Computed values

The (112̄0) surface plane of zinc(II) oxide (ZnO) (R3m, no. 160) (6.4 Å film) was studied in LDA, where its calculated band gap equals 1.66 eV. Experimentally, bulk ZnO (wurtzite, P63mc) has a band gap of 3.35 eV (300 K, direct). Within LDA, a neutral Te vacancy (site 1 of 2) in CaMo6Te6 (P-6) (26-atom cell) is found to have a calculated gap between filled and empty levels of 0.064 eV. Within AM05+SOC, the neutral Ge vacancy in natisite-type Na₂TiGeO₅ (36-atom cell) is found to have a net spin moment of the cell of 4 μB, a largest spin moment on one atom of 0.756 μB and a largest orbital moment on one atom, in size of 0.002 μB. Within PET-OMAD-S (machine-learned potential), intermetallic V₇W₂Mo₂ (C2/m, no. 12) is found to have a shear modulus (Hill average) of 44.67 GPa, a Young's modulus (Hill average) of 124.9 GPa, a Poisson's ratio (Hill average) of 0.398, a longitudinal speed of sound in a polycrystal of 5.147 km/s, a transverse speed of sound in a polycrystal of 2.115 km/s and an elastic Debye temperature of 296.8 K. The (112̄0) surface plane of CaNiSi₂ (calcium nickel silicide) (P6₃/mmc, no. 194) (7.7 Å film) was studied in LDA, where its work function equals 4.15 eV. Within HSE06, a (110) film of TiMoC (about 8 Å thick, with Zr for the outermost Ti) is found to have a calculated band gap of 0.00 eV. Within r2SCAN+SOC, YLuCu2C2 (Fmmm) is found to have a volume of 15.3 Å³ per atom. Within PET-OMat-S (machine-learned potential), intermetallic CoPtZn₂ (Fm3̄m, no. 225) (remark: without LO-TO splitting) is found to have a highest zone-center phonon frequency of 214 cm⁻¹. a (112̄0)-oriented rhombohedral barium cerate surface (12.5 Å film) was studied in GAM (remark: doubtful: it includes the strain energy of another functional's geometry), where its surface energy equals 0.67 J/m². The (10-10) surface of LiSbF6 (R-3) (4.5 Å film) was studied in r²SCAN (remark: doubtful), where its shortest distance between two atoms equals 1.507 Å. Within BEEF-vdW, PtPd₃Sb (platinum palladium antimonide) (C2/m, no. 12) is found to have a density of states within about 0.4 eV of the Fermi level of 0.604 states/eV per atom. a (100)-oriented intermetallic TaW₆ surface (I4/mmm, no. 139) (4.8 Å film) was studied in PBEsol, where its density of states within about 0.2 eV of the Fermi level equals 1.100 states/eV per atom. As incorporated on the O sublattice (site 1 of 2) in minium (lead(II,IV) oxide) (1 in 16) was studied in r2SCAN+rVV10, where its net spin moment of the cell equals 1 μB and its largest spin moment on one atom equals 0.403 μB. The (010) surface plane of ScFeCo₂Sb₂ (scandium iron cobalt antimonide) (Pmn2₁, no. 31) (8.2 Å film) was studied in r²SCAN (remark: doubtful), where its work function equals 3.82 eV. Within r²SCAN, the neutral Au vacancy (site 2 of 3) in intermetallic Y₄Au₃Zn (Pmm2, no. 25) (32-atom cell) is found to have a density of states within about 0.4 eV of the Fermi level of 0.782 states/eV per atom. The (010) surface of Pd2Au3Sn2 (C2/m) (8.7 Å film) was studied in v2-sregTM, where its work function equals 4.64 eV. A neutral Cu-on-Ni antisite in intermetallic NiCu₂In (P4/mmm, no. 123) (32-atom cell) was studied in HSE03, where its density of states within about 0.4 eV of the Fermi level equals 0.345 states/eV per atom. Within rev-vdW-DF2, a neutral Bi-on-Se antisite (next to 6 Ba) in Ba2Bi2Se5 (P-3m1) (36-atom cell) (remark: doubtful: the moment doesn't fit the electron count, so bands are partly filled on this k-mesh) is found to have a net spin moment of the cell of 0.888 μB and a largest spin moment on one atom of 0.397 μB. Within PBEsol, Pt₅Te (platinum telluride) (C2/m, no. 12) is found to have a volume of 16.1 Å³ per atom. Within r²SCAN, Cd incorporated on the Cu sublattice in copper aluminium diselenide (CuAlSe₂) (P4₂/m, no. 84) (1 in 8) is found to have a net spin moment of the cell of 1 μB and a largest spin moment on one atom of 0.271 μB. Within HISS+SOC, the (110) surface of TiIrZn2 (F-43m) (10.8 Å film) (remark: doubtful: the cell's symmetry or starting geometry may have kept it from a lower structure) is found to have a density of states within about 0.2 eV of the Fermi level of 0.428 states/eV per atom. Cu incorporated on the Ag sublattice in silver aluminum oxide (AgAlO₂) (P6₃/mmc, no. 194) (1 in 8) was studied in PBEsol, where its substitution energy equals -0.19 eV. Within MACE-MPA-0 (machine-learned potential), a Hf substitutional in 2H-elemental silver (1 in 36) is found to have a substitution energy of 0.34 eV. B substituting for N (next to 1 Hf and 5 Zr) in Hf3Zr2N5 (I4/mmm) (1 in 25) was studied in PBEsol, where its density of states within about 0.4 eV of the Fermi level equals 0.314 states/eV per atom.